DFT results

| Crystal | Symmetry | Case | Method | Remark | Result |
|---|---|---|---|---|---|
| isolated neutral He–Na atom pair | - | lowest electronic state found, classical scattering, repulsive part of the potential, He projectile on a stationary Na target, lab-frame energy | scalar-relativistic r2SCAN | not checked against measurements | nuclear stopping cross section (at 117 eV) 28.8 eV Å²; nuclear stopping cross section (at 352 eV) 31.6 eV Å²; nuclear stopping cross section (at 1174 eV) 33.0 eV Å²; nuclear stopping cross section (at 3522 eV) 27.8 eV Å² |
| HCl adsorbed on bare GaP(110) | - | coverage 0.80 per nm², reacted: split into Cl (on Ga) and H (on P), 1 Cl-H bond opened | HSE06-D3//r2SCAN+rVV10 | the same calculation in r2SCAN+rVV10 missed its lab check; other products may be lower | reactive adsorption energy from the gas (negative if exothermic) -1.42 eV |
| InGaZnO4 in a low-density amorphous state at 5.53 g/cm³ | - | Ga atom (bonded to 4 O; to 5 O without the defect; 2.24 Å from the defect) at an O vacancy holding one H (charge -1; as H on metal; the missing O was bonded to 1 Ga and 3 Zn; nearest metals Zn at 2.0 Å, Ga at 2.2 Å, Zn at 2.5 Å, Zn at 2.5 Å and Zn at 2.7 Å) | DFT (r2SCAN) | such values missed their lab check; a learned potential made the glass; it may ionize in a larger cell; metals trap two of the electrons, and in HSE06 such forms are almost never as stable as charge +1 | quadrupole coupling C_Q of ⁷¹Ga 42.7 MHz; field-gradient asymmetry η 0.51 |
| OH/H2O-terminated AlN(0001) (3:1 ratio, all surface Al atoms capped) | - | band of the O-H stretch of weakly hydrogen-bonded OH bonded to Al (the higher in wavenumber of 2 such; one mode per cell), simulation cell of 1.0 nm² | r2SCAN+rVV10 | the slab has an unscreened polarization field; noisy force constants | harmonic wavenumber 3810 cm-1; harmonic wavenumber with D in place of H 2772 cm-1 |
| clean (100) surface of TiN | - | reaction [C3H7O]* + Ru(EtCp)2 → EtCp* + [C3H7O]Ru(EtCp) (Ru(EtCp)2 = bis(ethylcyclopentadienyl)ruthenium) at a full inhibitor layer of isopropanol (bound by iPrOH → C3H7O* + ½ H2; 5.0 per nm²), supercell area 1.78 nm², p_gas = 10 Pa | transition-state theory on optB88-vdW//r2SCAN+rVV10 | not checked against measurements; from a constrained structure, not a true saddle; with estimated vibrations | log10 of the reaction probability per collision (250 °C) -82.9 |
| reaction Ru(acac)* → Ru* + acac* on Ru/Si-terminated CsCl-type RuSi(110) | - | acac: acetylacetonate | harmonic transition-state theory on optB88-vdW//rev-vdW-DF2 | the same calculation in rev-vdW-DF2 missed its lab check on barriers | log10 of the forward rate constant in s⁻¹ (200 °C) 3.3; log10 of the forward rate constant in s⁻¹ (300 °C) 4.9; log10 of the forward rate constant in s⁻¹ (400 °C) 6.1; log10 of the backward rate constant in s⁻¹ (300 °C, per site at unit coverages) 12.2 |
| heavily phosphorus-doped 3C-SiC (F-43m, doping concentration 3.0×10²¹ cm⁻³, 6.25% C-site substitution) | - | neutral dopants in a periodic supercell, undoped r2SCAN lattice parameters, without SOC | DFT (r2SCAN) | not checked against measurements | shift of the valence band edge on doping (aligned at the host's cores) 0.007 eV; spectral weight kept by the valence band edge 94 %; share of the valence band edge on P 9.6 %; shift of the conduction band edge on doping (aligned at the host's cores) -0.204 eV; spectral weight kept by the conduction band edge 99 %; share of the conduction band edge on P 5.3 % |
| polar orthorhombic HfO2 | Pca21, No. 29 | C_O defect, charge -1, spin 1/2, on the O site with 4 Hf at a mean 2.18 Å, about C1 symmetry, nucleus: O with 4 Hf at 2.14 to 2.25 Å, 2.52 Å from the atom with the most spin | r2SCAN on HSE06 geometries | the electron may be partly the host's own; in a test radical the isotropic part was over 25% off the all-electron value | isotropic ¹⁷O hyperfine coupling a -32.8 MHz; axial ¹⁷O hyperfine coupling b (A∥ = a + 2b) -10.1 MHz |
| Si(110), with one H on each top Si atom | - | reaction Si-H* + MoO2Cl2 → Si-Cl* + MoHO2Cl, 1.25 nm² cell | rev-vdW-DF2//r2SCAN+rVV10 | r2SCAN+rVV10 missed its lab check on barriers | activation barrier (from the adsorbed state) 1.27 eV; transition-state energy (relative to the separated reactants) 0.94 eV |
| a-In-Zn-O (cation ratio In:Zn = 1:5) | - | H atom (neighbours Zn at 1.70 Å (which has 3 O), Zn at 1.98 Å (3 O), In at 2.11 Å (4 O); nearest O at 2.80 and 2.84 Å) at an O vacancy holding two H (charge +2; as one H on metal and a hydroxyl; the missing O was bonded to 1 In and 3 Zn; nearest metals Zn at 1.9 Å, Zn at 2.2 Å, In at 2.3 Å, Zn at 2.8 Å and Zn at 3.1 Å) | HSE06 on r2SCAN geometries | such values missed their lab check, which had only other elements; a learned potential made the glass | quadrupole coupling C_Q of ²H 0.047 MHz; field-gradient asymmetry η 0.55 |
| gaseous P(NEtMe)3 | - | - | PBE0-D3(BJ) | - | shortest P-N distance (centre to ligand) 1.695 Å; longest P-N distance (centre to ligand) 1.736 Å; intrinsic atomic orbital charge on the central P 0.91 e; Bader charge on the central P 2.10 e |
| Al2O3 | R-3c, No. 167 | corundum-type, uniaxial strain ⊥ (0001), laterally clamped | DFT (r2SCAN) | - | strain energy (at 1.2% tensile strain) 1.9 meV/atom; strain energy (at 3% tensile strain) 11.8 meV/atom; strain energy (at 6% tensile strain) 45.5 meV/atom; strain energy (at 9% tensile strain) 99.3 meV/atom; strain energy (at 12% tensile strain) 170.7 meV/atom |